| crystal | space group | system | method | mean density of states in a window of roughly ±0.2 eV centred on E_F [states/eV per atom] |
|---|---|---|---|---|
| Ag2CaGa3 | P6/mmm | fixed CaCu2Ga3 cell | HSE06 | 0.216 |